Simulation summary

Calculations on the band of the C-H stretch of CH2 bonded to C and N (the higher in wavenumber of 2 such; one mode per cell) at the reacting site after the step O-H* + SiMe3(NEt2) → O-SiMe2(NEt2)* + CH4 on Q³ α-cristobalite SiO$_2$(101) surface (4.9 SiOH nm⁻²) (cell area 1.6 nm²) with rev-vdW-DF2 (remark: such values missed their lab check in r2SCAN+rVV10; the product may have lower forms) yield a harmonic frequency ω of 2984 cm^-1.